DFT results

We ran DFT (r2SCAN) on Ba(O2)2 (barium superoxide) in P21/c and found that its bulk modulus B_0 is 30 GPa.